DFT results

tungsten mononitride [Pm-3m], Rh_i migration
functional: optB86b-vdW on r2SCAN geometries
remark: not checked against measurements
migration barrier (in all three dimensions): 4.67 eV
solution energy at the highest saddle (against bulk Rh): 7.09 eV